DFT results

- clean Cu(111), ordered monolayer of the carboxylic acid C19H38O2 (R-COOH → RCOO* + ½ H2, R = octadecyl), 2-molecule cell, 5.21 molecules/nm²: optB88-vdW on rev-vdW-DF2 geometries (remark: this kind of calculation missed its lab check; such changes were mostly too negative; noisy by about 0.05 eV) change in work function on coating -0.99 eV